First-principles data

With r2SCAN, we obtain for Tl_{In} in chalcopyrite AgInSe2 in I-42d, #122 (1/8 substitution) a substitutional energy of 1.16 eV.

With r2SCAN, we obtain for neutral V_{Y} in YScSb2 in P-3m1, #164 (36 atoms per supercell) an average displacement of first-nearest-neighbor atoms away from the defect site of 0.031 Å and a maximum host-atom displacement of 0.060 Å.

Calculations on P_{As} (site 3 of 3) in Ca2NbNi3As4 in C222, #21 (1/12 substitution) with TM yield a density of electronic states g(E) within roughly 0.4 eV on either side of the Fermi level of 0.492 states/eV per atom.

With HSE06, we obtain for neutral V_{S} (site 2 of 2) in Zr2TiMnS6 in R3, #146 (30 atoms per supercell) (remark: doubtful: the run may have ended in a false, metastable or unconverged electronic or spin state) a total spin moment per cell of 12.04 μB and a maximum local spin moment of 4.290 μB.